First-principles data

rhombohedral antimony tritelluride, hydrogen interstitial | r2SCAN+rVV10, against HSE06's band edges | trap depth of the deepest defect level, relative to the nearest band edge: 0.11 eV | EC − ED: 0.11 eV | acceptor level above the VBM: 0.32 eV | formation energy of H_i⁺ at the VBM: 1.52 eV